Simulation summary

According to r²SCAN-D4//ωB97X-D3(BJ), the gas-phase dissociative electron attachment e⁻ + Mn(OH)(hfac) → Mn(hfac) + OH⁻ (hfac: hexafluoroacetylacetonato) (remark: not checked against measurements) has a thermodynamic threshold energy at 0 K of 2.59 eV.

At the G0W0 from r²SCAN + r²SCAN relaxation energies level, the Nb_Si defect in Si2CN4 (silicon carbodiimide nitride) (space group Aea2, no. 41) (remark: less sure for a partly filled d or f shell; the host's gap may be too narrow; not converged with the cell's size; not checked against measurements) shows a charge-state transition level (+1/0) referenced to the VBM of 3.23 eV.

According to r²SCAN+rVV10 + spin-orbit coupling, a single Ge atom adsorbed on a suspended 2H-MoTe2 monolayer (remark: such values missed their lab check) has a charge-state transition level (+2/+1) referenced to the VBM of -0.06 eV, a charge-state transition level (+2/+1) under the CBM of 1.10 eV, an ε(+2/+1) vs. vacuum of -5.01 eV, a charge-state transition level (+1/0) referenced to the VBM of 0.30 eV, a charge-state transition level (+1/0) under the CBM of 0.74 eV and an ε(+1/0) vs. vacuum of -4.64 eV.

According to optB88-vdW//rev-vdW-DF2, the reaction MoCp(CO)2(NO)* + O* → Mo(cyclo[CCHCHCHCH])(CO)2(NO)* + OH* on Mo(321) precovered with 10.8 O per nm² (1.67 nm² cell) (remark: the same calculation in rev-vdW-DF2 missed its lab check on clean surfaces' barriers; the clean surface's cell may differ in width) has a transition-state energy relative to that on the clean surface, both referenced to the gas phase of 4.40 eV.

At the HISS level, the H_i–O_N center in wurtzite gallium mononitride (space group P63mc, no. 186) (net spin moment: 0 μB for charge +2, 1 μB for charge +1, metastable defect configuration for charge +2) (remark: one charge is never the lowest (negative U); the pair isn't bound at some charges; from an extrapolated curve; such barriers missed their lab check, and real ones can be far lower) shows a classical barrier to electron trapping by the defect in charge state +2, from configuration-coordinate curves of 0.07 eV, a nonradiative electron capture barrier in the Marcus approximation, charge state +2 before capture of 0.07 eV and a Marcus-theory energy barrier to hole capture, initial charge +1 of 0.88 eV.

According to r²SCAN+rVV10 on rev-vdW-DF2 geometries, an ordered monolayer of the thiol C6H5F9S (R-SH → RS* + H*, R = 1H,1H,2H,2H-perfluorohexyl, H* on a surface anion) on pristine (10-10) face of AlN (remark: not checked against measurements; a small difference, which magnifies errors) has a grafting energy per additional molecule between grafting densities of 2.16 and 2.59 nm⁻² (negative = favourable) of -3.7 eV and a grafting energy per additional molecule between grafting densities of 2.59 and 3.24 nm⁻² (negative = favourable) of -3.7 eV.

According to r²SCAN, an O atom (bonded to 2 In, 1 Ga and 1 Zn; 2.91 Å from the defect) at an O vacancy (charge 0; the missing O was bonded to 1 Ga and 3 Zn; nearest metals Ga at 1.4 Å, Zn at 1.7 Å, Zn at 1.7 Å, Zn at 2.3 Å and Zn at 3.3 Å) in amorphous 1:1:2 indium-gallium-zinc oxide (remark: such values missed their lab check; a learned potential made the glass) has a ¹⁷O quadrupolar coupling constant C_Q of 2.43 MHz and an electric field gradient asymmetry parameter of 0.65.

According to RPBE//rev-vdW-DF2, NO adsorbed on a (111) rhodium surface already carrying 1.9 ethylcyclopentadienyl ligands per square nanometer (cell cross-section 1.57 nm^2) (remark: the same calculation in rev-vdW-DF2 missed its lab check on clean surfaces) has an energy of adsorption (negative = exothermic) of -2.00 eV.

According to GGA-PBEsol, the densely packed step exposing a triangular microfacet (step B) on the (111) facet of Ni (nickel) (space group Fm-3m, no. 225) (vicinal (221), 7.1 Å terraces, step height 1 ML, no reconstruction, avg. over Ni sites with CN = 9 for r_cut = 2.94 Å) has a displacement Δz from the ideal bulk site along the outward normal of the vicinal surface of -0.03 Å, an average bond length change relative to bulk of -0.7 %, a centre of gravity of the occupied d states referenced to the Fermi energy of -1.83 eV and a magnetic moment on the atom of 0.69 μB.

At the binary-encounter-Bethe (BEB) theory on G0W0 levels//ωB97X-D3(BJ) level, gaseous GaMe2(vinyl) (name: dimethyl(vinyl)gallium) (remark: this method missed its lab check) shows a total electron-impact ionization cross section at the peak of 15.1 Å².

At the r²SCAN on r²SCAN+rVV10 geometries level, intact adsorbed HfF4 on pristine Co(0001) (coverage 1.19 × 10¹⁴ cm⁻²) shows a work function with the adsorbate present of 5.80 eV.

According to rev-vdW-DF2, an ordered monolayer of the carboxylic acid C13H23F3O2 (R-COOH → RCOO* + H*, R = 12,12,12-trifluorododecyl, H* on a surface anion) on adsorbate-free rutile-type TiO2(110) (coverage 3.49 molecules nm⁻², 2 per surface cell) (remark: sensitive to the slab's thickness) has a number of gauche defects in the chains of 0 per cell, a mean number of adsorbate–substrate bonds of 1.5 per molecule and an average O–Ti bond length (molecule–surface) of 2.06 Å.

According to r²SCAN ΔSCF on HSE06 geometries, an O atom (bonded to 1 H at 0.98 Å and 2 Al at 1.84 to 1.90 Å; bonded to the added H; 1.7 Å into the amorphous Al2O3 from the interface) at W on In's site with added H (charge +3; spin moment 1 μB; at the interface) in a stack of In2O3(001) (bixbyite, Ia-3) with an amorphous Al2O3 overlayer (remark: atoms' shifts narrowly missed their lab check; one small model of the interface; the mean of any spin-split line; includes a wider rearrangement of the stack) has a ΔEB(O 1s) relative to the same atom in the defect-free system of 2.97 eV.

At the binary-encounter-Bethe (BEB) theory on G0W0 levels//ωB97X-D3(BJ) level, gaseous SnBr2I (name: dibromoiodotin) (remark: not checked against measurements) shows a 10 eV total electron ionisation (EI) cross-section of 0.129 Å², a 12 eV total electron ionisation (EI) cross-section of 1.52 Å², a 15 eV total electron ionisation (EI) cross-section of 5.10 Å², a 20 eV total electron ionisation (EI) cross-section of 9.91 Å², a 30 eV total electron ionisation (EI) cross-section of 15.3 Å² and a 50 eV total electron ionisation (EI) cross-section of 18.2 Å².

According to ωB97M-V//ωB97X-D3(BJ) (ωB97X-V for some structures), the reactant complex of the gas-phase ligand exchange MoO2(acac)2 + AlCl3 → MoO2(acac)Cl + Al(acac)Cl2 (singlet; acac: acetylacetonate) (remark: not checked against measurements) has a ΔH_298 with respect to the isolated reactants of -178.0 kJ/mol.

At the r²SCAN+rVV10 level, the reaction In-O + NH3 → In-NH2 + H-O of one molecule with one In-O bond in amorphous In2O3 (at one 2.21 Å bond picked for a low transition state, with the attacked In bonded to 5 O, and the leaving O to 4 In at angles of 86°, 94° and 146° to the bond, before the molecule comes) (remark: a learned potential made the glass) shows a Bader charge on the attacked In atom of 1.89 e and a Bader charge of the leaving oxygen of -1.27 e.

According to rev-vdW-DF2, NH2NH/Ir(111) precovered with hfac at a density of 1.9 nm⁻² (1.61 nm² cell, hfac: hexafluoroacetylacetonate) has a nearest surface Ir distance from adsorbate N of 2.10 Å, a N-H bond length of the adsorbed species of 1.03 Å and an intra-adsorbate N–N bond length of 1.45 Å.

According to RPBE + harmonic transition-state theory on rescaled rev-vdW-DF2 geometries and vibrations, fluorine ingress at the Ni/Si-terminated (111) face of NiSi (a, b, c labelled so that b < a < c, most weakly bound adatom of the F layer at 5.2 atoms per square nanometre (4 per cell), all other adatoms left adsorbed, from the lowest-energy site no deeper than 2.15 Å to the lowest-energy site between 2.15 and 4.3 Å deep) (remark: not checked against measurements; metastable, as a structure with another adatom moved lies lower) has a base-10 logarithm of the rate constant in s⁻¹ at 200 °C of 8.0, a base-10 logarithm of the rate constant in s⁻¹ at 300 °C of 8.9 and a base-10 logarithm of the rate constant in s⁻¹ at 400 °C of 9.5.

According to r²SCAN+rVV10//rev-vdW-DF2, NH2NH adsorbed on Ru(10-15) precovered with 2.4 Me-amd per nm² (1.69 nm² cell, Me-amd: N,N'-dimethylacetamidinate) (remark: the same calculation in rev-vdW-DF2 missed its lab check on clean surfaces; the clean surface was searched harder than the layer; the clean surface's cell may differ in width) has a shift in adsorption energy vs. the clean surface (positive if weaker) of 0.70 eV.

At the r²SCAN level, RuO2 (ruthenium oxide) (space group P42/mnm, no. 136) (rutile type, shear system (001)[010], other stress components held at zero) shows a relative volume change at 1.4% shear strain of 0.0 %, a relative volume change at 3.5% shear strain of 0.0 %, a relative volume change at 7% shear strain of -0.1 %, a relative volume change at 10.5% shear strain of -0.3 %, a relative volume change at 14% shear strain of -0.7 % and a relative volume change at 17.5% shear strain of -1.3 %.

According to GGA-PBEsol, SnS-type Janus monolayer Pb2STe having Pb–S atoms on the top face and Pb–Te atoms on the bottom face (nonpolar reference, at the polar phase's lattice) (remark: not checked against measurements) has an energy referenced to the polar state of 47.73 meV per 4-atom cell.

According to HSE06 on r²SCAN geometries, an In atom (bonded to 5 O; 3.93 Å from the defect) at an O vacancy (charge +2; the missing O was bonded to 1 In, 1 Ga and 2 Zn; nearest metals Zn at 1.9 Å, Zn at 2.2 Å, Ga at 2.4 Å, In at 2.6 Å and Zn at 3.1 Å) in amorphous 5:1:6 indium-gallium-zinc oxide (remark: such values missed their lab check, which had only other elements; a learned potential made the glass) has a ¹¹⁵In quadrupolar coupling constant C_Q of -299 MHz.

At the r²SCAN ΔSCF on r²SCAN+rVV10 geometries level, an Al atom (bonded to 3 C, and to O of the surface) of intact adsorbed AlEt3 on surface of dried amorphous SiO2, with exposed Si atoms under strain and 1.4 free OH per square nanometre (coverage 0.69 × 10¹⁴ cm⁻²) (remark: its lab check passed, but had no case like this; one small patch, and a learned potential made the glass; the surface is metastable, as it has a lower form; its calibration, in a metal, may not carry over; at best metastable, as a reacted form is lower) shows an Al 2p3/2 binding energy (referenced to the vacuum level of the adsorbate-free surface, calibrated to one measured line) of 77.65 eV.

At the r²SCAN level, interstitial Ir in amorphous Na2Si2O5 (total cell charge 0, mean over cells of the lowest-energy site) (remark: a learned potential made the glass) shows a QTAIM charge of Ir of -0.17 e and a M_tot of 1 μB.

According to HSE06 ΔSCF, a Si atom (bonded to 2 Si at 2.34 to 2.35 Å and 2 Ge at 2.38 to 2.44 Å; 3.9 Å from the defect's centre; 4.9 Å into the Si0.5Ge0.5 from the interface) at a Si vacancy (charge -2; 7.7 Å into the Si0.5Ge0.5 from the interface) in a stack of fully strained Si0.5Ge0.5 epilayer on (001)-oriented silicon (remark: atoms' shifts narrowly missed their lab check; one small model of the interface; not converged with the cell's size; the frozen core made Si's shifts 12% too large in test molecules) has an EB(Si 2p) − ⟨EB⟩(Si 2p inside defect-free Si0.5Ge0.5) of -0.74 eV.

At the RPBE//rev-vdW-DF2 level, Al(CH3CH(CH2)CH3)2(dmap) adsorbed on Al/Cu-terminated θ-CuAl2(101) (dmap: 1-dimethylamino-2-propoxide) (remark: the same calculation in rev-vdW-DF2 missed its lab check) shows an energy of adsorption (negative = exothermic) of 0.07 eV and a formation energy w.r.t. Al(s) + CH4(g) + H2O(g) + NH3(g) + H2(g) of 11.01 eV.

At the r²SCAN level, an In atom (bonded to 6 O; 3.25 Å from the defect) at interstitial H (charge -1; as H on metal; nearest metals Zn at 1.7 Å, In at 1.9 Å, In at 2.2 Å, In at 2.8 Å and In at 3.2 Å) in amorphous 3:1:2 indium-gallium-zinc oxide (remark: not checked against measurements; a learned potential made the glass; usually not the lowest form at this charge; without the cell's charged background, about 0.2 eV higher per unit of positive charge; with the core hole its sign may differ) shows an In 1s BE shift (initial state only) vs. mean In BE of the defect-free film of -0.64 eV and an initial-state In 1s core-level binding energy shift relative to the same atom in the defect-free structure of -0.41 eV.

According to RPBE, Co diffusion along the Σ13 (320)[001] symmetric tilt grain boundary in fcc Cu (remark: the same calculation in r2SCAN missed its lab check; may depend on the cell's width) has an Arrhenius activation energy for diffusion along [2-30], including any point-defect formation term of 0.80 eV, an activation energy in the easiest direction minus the bulk value of -1.20 eV and an effective boundary activation energy with segregation, Qgb + E_seg, minus the bulk activation energy (lowest-Q direction) of -1.15 eV.

At the DD-PBE0 on HSE06 geometries level, Sc on Si's site next to Sc on Si's site in 4H-SiC (space group P63mc) (4H polytype, charge -1, spin 1/2, on the quasi-cubic site of Si and the quasi-cubic site of Si, about C1 symmetry, nucleus: C with 4 Si at 1.89 to 1.92 Å, 3.04 Å from the atom with the most spin) shows a ¹³C Fermi contact term a of 4.33 MHz, an axial component b of the carbon-13 hyperfine tensor (A∥ = a + 2b) of 4.55 MHz and a ∫(ρ↑ − ρ↓) dV over the atom's Voronoi cell of 0.040 electrons.

At the r²SCAN+rVV10 + spin-orbit coupling level, the gold adatom defect on an unsupported 2H-WSe2 monolayer with 2% in-plane biaxial tensile strain (remark: such values missed their lab check) shows a charge-state transition level (+1/0) referenced to the VBM of -0.15 eV, a charge-state transition level (+1/0) under the CBM of 1.32 eV, an ε(+1/0) vs. vacuum of -5.32 eV, a charge-state transition level (0/-1) referenced to the VBM of 1.16 eV, a charge-state transition level (0/-1) under the CBM of 0.00 eV and an ε(0/-1) vs. vacuum of -4.01 eV.

At the r²SCAN level, an In atom (bonded to 6 O; to 5 O without the defect; 2.69 Å from the defect) at an O vacancy holding two H (charge +2; as one H on metal and a hydroxyl; the missing O was bonded to 3 In and 1 Zn; nearest metals In at 2.1 Å, In at 2.1 Å, In at 2.6 Å, Zn at 2.9 Å and In at 3.2 Å) in amorphous indium-zinc oxide (2:1 In:Zn) (remark: not checked against measurements; a learned potential made the glass; without the cell's charged background, about 0.2 eV higher per unit of positive charge; with the core hole its sign may differ) shows an In 1s BE shift (initial state only) vs. mean In BE of the defect-free film of 0.50 eV and an initial-state In 1s core-level binding energy shift relative to the same atom in the defect-free structure of 0.49 eV.

At the optB86b-vdW on r²SCAN geometries level, the Os_Al defect in AuAl2 (gold dialuminide) (space group Fm-3m, no. 225) (remark: not checked against measurements) shows a dissolution energy of Os with elemental bulk Os and Al as reference states of 3.01 eV.